## CsRbPdSe2 [Imm2], (100) surface, 15.3 Å film
HSE06 results
electron affinity: 2.19 eV

## rhombohedral BeZn3Se4 [R3m, rhombohedral], (11-20) surface, 9.7 Å slab
PBEsol results
electron affinity: 3.62 eV

## cubic ZnPo (zinc polonide) [F-43m, cubic], (110) surface, 11.1 Å slab
HSE06 results
electron affinity: 3.80 eV

## monoclinic CsAsH2 [Cm, monoclinic], (010) surface, 8.9 Å slab
r2SCAN results
electron affinity: 1.25 eV

## orthorhombic Cd2HgSSe2 [Cmc21, orthorhombic], (110) surface, 12.8 Å slab
MS1 results
electron affinity: 4.47 eV

## tetragonal Cs2MoOCl5 [I4mm, tetragonal], (100) surface, 14.3 Å slab
r2SCAN results
electron affinity: 4.53 eV

## trigonal BeZn2Se2Te [P3m1, trigonal], (11-20) surface, 8.0 Å slab
r2SCAN results
electron affinity: 3.29 eV

## triclinic CdHg2SeO6 [P-1, triclinic], (001) surface, 13.9 Å slab
HSE06 results
electron affinity: 5.54 eV

## monoclinic Hf4ZrS10 [C2/m, monoclinic], nanosheet, 1 monolayer
r²SCAN+D3(BJ) results
electron affinity: 5.14 eV

## rhombohedral AgTlO2 [R-3m, rhombohedral], (11-20) surface, 6.9 Å slab
r2SCAN results
electron affinity: 5.09 eV

## orthorhombic BaCu2HfSe4 [I222, orthorhombic], (001) surface, 12.7 Å slab
r2SCAN results
electron affinity: 3.40 eV

## trigonal TiSn2S6 [P-31m, trigonal], nanosheet, 2-layer-thick film
HSE06+D3 results
electron affinity: 5.97 eV